Computed values

compound, symmetry, system, method, net magnetic moment μ [μB/atom]
RbGdTe2, "R-3m, no. 166", in the RbCeTe2 lattice, DFT-PBEsol, 1.75
ScMn2Ga5, "I4/mmm, no. 139", ferromagnetic (101) planes stacked antiferromagnetically, TM, 0.00